NiGe4 (P4/nbm) by r2SCAN meta-GGA (remark: doubtful) → density of states within about 0.2 eV of the Fermi energy 0.393 states/eV per atom
ordered MoSi0.5Ge1.5(010) surface (Cm), 4.9 Å thick film by DFT-LDA → density of states within about 0.2 eV of the Fermi energy 0.535 states/eV per atom